MACE-MPA-0 (machine-learned potential) run on monoclinic lanthanum lutetium oxide (P21/m) (remark: without LO-TO splitting) finished: highest optical phonon frequency at Γ = 529 1/cm
PET-OMat-S (machine-learned potential) run on HgCdSTe (R3m) (remark: without LO-TO splitting) finished: highest optical phonon frequency at Γ = 241 1/cm
PET-OMat-S (machine-learned potential) run on monoclinic RuNbN2 (P2/m) (remark: without LO-TO splitting) finished: highest optical phonon frequency at Γ = 538 1/cm
DFT-PBE run on cubic lanthanum aluminate, (111) in-plane biaxial strain of +4.5% (remark: without LO-TO splitting) finished: highest optical phonon frequency at Γ = 579 1/cm